DFT results

| formula | space group | system | functional | remark | result |
|---|---|---|---|---|---|
| A-type La2O3 | - | vacancy–hafnium complex (V_{La}–Hf_{La}), charge -2, on the O site with 4 La at 2.37 to 2.45 Å, atom: O with 1 Hf at 2.09 Å and 3 La at 2.48 to 2.72 Å, 2.1 Å from the defect | PBEsol ΔSCF on r2SCAN geometries | such values missed their lab check | core-level O 1s binding-energy shift (relative to the same site in the perfect crystal) 0.10 eV; core-level O 1s binding-energy shift (relative to the mean over O's sites in the perfect crystal) -0.16 eV |
| missing As atom with added H near the Al2O3-on-In-terminated-InAs(001) interface | - | 2.0 Å into the InAs from interface 1, its upper cation-terminated (001) face against Al2O3 | TASK | one site in one model; the passivant doesn't stay bonded at the defect; includes a wider rearrangement of the stack; its depth differs with its charge; the same calculation in HSE06 missed its lab check | transition level above valence band of InAs (+2/-2) 0.41 eV |
| otherwise uncovered germanium (001) surface with 2×1 periodicity | - | reaction PH* → P* + H* (decomposition of an adsorbed fragment; the group's H moves to a surface Ge atom that is two bonds from its site) bridging the two atoms of one dimer (Ge and Ge), 2.56 nm² surface cell | rev-vdW-DF2//r2SCAN+rVV10 | r2SCAN+rVV10 missed its lab check on barriers; other bonds change too; the surface rearranged as it relaxed | activation barrier 1.06 eV; reverse barrier 0.44 eV |
| reaction Cu(CH3CH(CH2)CH3)* + H* → Cu* + CH3CH(CH3)CH3* on Al/Cu-terminated η2-CuAl(001) (axes b < c < a) | - | - | rev-vdW-DF2 | this method missed its lab check; a lower minimum lies just before the saddle | activation barrier from the separately adsorbed reactants 1.09 eV |
| nitrogen on oxygen's site with extra fluorine near the interface of amorphous SiO2 on amorphous InGaZnO4, model 2 | - | a-InGaZnO4 side of interface 1, d = 1.5 Å | HISS | one site in one model; the defect moves or rebonds away from this site; an unsure charge correction; includes a wider rearrangement of the stack; its depth differs with its charge; not checked against measurements | binding energy (positive if bound) relative to a free F atom (charge +4 before and after) 3.44 eV |
| monoclinic HfO2 | P21/c | vacancy of Hf next to interstitial H, net spin 0 μB at charge -1 and 1 μB at charge -2, in a metastable form at charge -2 | HSE | one charge is never the lowest (negative U); the carrier changes its orbital on the way; one vibration describes it poorly; the host also self-traps holes; such barriers missed their lab check, and real ones can be far lower | classical capture barrier from the configuration-coordinate curves (hole capture at charge -2) 0.56 eV |
| α-Ga2O3 (R-3c) doped with Sn on 3.12% of the Ga sites (1.3×10²¹ cm⁻³) | - | without spin-orbit coupling, periodic arrangement of neutral dopant atoms, undoped bulk r2SCAN cell dimensions | HSE06 on r2SCAN geometries | not checked against measurements | band velocity relative to the undoped band's (corrected for the array's band folding, at the Fermi surface) 1.01; spectral weight kept by the unfolded band (at the Fermi surface) 92 %; share of the band on Sn (at the Fermi surface) 7.4 %; share of the band on the replaced atom before doping (at the Fermi surface) 1.6 % |
| monoclinic ZrO2 | P21/c | Nb on Zr's site next to a vacancy of O, charge 0, spin 1/2, on the O site with 4 Zr at a mean 2.21 Å, about C1 symmetry, nucleus: Zr with 6 O at 2.04 to 2.25 Å, 3.46 Å from the atom with the most spin | HSE | - | net spin on the atom (in its Voronoi cell) 0.002 electrons; net d spin on the atom (in its PAW sphere) 0.003 electrons |
| transition state for the gas-phase silylation reaction MoI4 + SiHCl3 → Mo(SiCl3)I3 + HI | - | triplet PES | ωB97X-V | - | H-I distance (forming bond) 1.92 Å; H-I Mayer bond order (forming bond) 0.39 |
| Si(111) with a monolayer of H (one on each outermost Si atom) | - | etch step (*Si)3Si• + C2F6(g) → (*Si)3SiF + CF3(CF2)(g) (the dangling bond taking F from C2F6), 1.15 nm² surface cell | transition-state theory on r2SCAN+rVV10 | this method missed its lab check on barriers; semilocal DFT tends to lower or remove radicals' barriers | log10 of the rate of crossing the barrier in s⁻¹ (from the gas at 1 Torr, per free site, 25 °C) -13.0; log10 of the rate of crossing the barrier in s⁻¹ (from the gas at 1 Torr, per free site, 250 °C) -6.4; log10 of the rate of crossing the barrier in s⁻¹ (from the gas at 1 Torr, per free site, 600 °C) -2.7; log10 of the rate constant of crossing the barrier in s⁻¹ (from the adsorbed state, 25 °C) -4.2; log10 of the rate constant of crossing the barrier in s⁻¹ (from the adsorbed state, 250 °C) 3.2 |
| Si on C's site near the interface of nitrided SiO2 on the polar faces of 4H-SiC | - | 0.4 Å into the 4H-SiC from interface 2, the C face, (000-1), of 4H-SiC against nitrided SiO2, at a site bonded to 1 O + 3 Si | HSE | one site in one model | net spin moment (charge state 0) 0.00 μB; length of the Si atom's shortest bond, to O (charge state 0) 1.610 Å; intrinsic atomic orbital (IAO) charge of the Si atom (charge state 0) 0.45 e |
| gas-phase reaction Hf(MeCp)2(CH3)2 + Si(NH2)4 → Hf(MeCp)(CH3)2(NH2) + Si(NH2)3(cyclo[C(CH3)CHCHCHCH]) | - | second reactant: a molecular model of an amino group; surface modeled: silicon nitride | ωB97X-D3(BJ) | - | Hf-N distance (new bond in the first product) 2.04 Å; Hf-N Mayer bond order (new bond in the first product) 1.13; Hirshfeld charge on the Hf in the first product 0.64 e; Si-C distance (new bond in the second product) 1.92 Å; Si-C Mayer bond order (new bond in the second product) 0.86; Hirshfeld charge on the Si in the second product 0.45 e |
| aqueous cleavage of the Ge-N bond of Ge(OH)3-NHGeH3 (a cluster model of germanium oxynitride) by water | - | 3 additional explicit water molecules, pure water, associative pathway, not the lowest one found | ωB97M-V/SMD//B3LYP-D4 | this method missed its lab check | Gibbs energy barrier at 25 °C (largest rise from the reactants or any minimum reached first) 60.1 kJ/mol |
| protolytic elimination of HCl from MoO(CH3O)3Cl + CH3OH to form MoO(CH3O)4 in the gas phase | - | - | ωB97X-D3(BJ) | - | activation entropy at 298 K and 1 bar (from separated reactants, singlet path) -175.5 J/(mol K); zero-point contribution to the activation enthalpy (from separated reactants, singlet path) -6.7 kJ/mol |
| a-In-Zn-O (cation ratio In:Zn = 1:5) | - | Zn atom (bonded to 4 O; to 3 O without the defect; 3.90 Å from the defect) at an O vacancy holding one H (charge +1; as H on metal; the missing O was bonded to 1 In and 3 Zn; nearest metals In at 2.0 Å, Zn at 2.1 Å, Zn at 2.3 Å, Zn at 3.1 Å and Zn at 3.2 Å) | LAK on r2SCAN geometries | such values missed their lab check; a learned potential made the glass | quadrupole coupling C_Q of ⁶⁷Zn 32.5 MHz |
| alpha-quartz GeO2 | P3121 | Al on Ge's site next to Si on Ge's site, charge +1, spin 1, about C1 symmetry, nucleus: O with 1 Al at 1.84 Å and 1 Ge at 1.86 Å, with the most spin | r2SCAN on HSE06 geometries | in a test radical the isotropic part was over 25% off the all-electron value | isotropic ¹⁷O hyperfine coupling a -43.3 MHz; axial ¹⁷O hyperfine coupling b (A∥ = a + 2b) -55.6 MHz |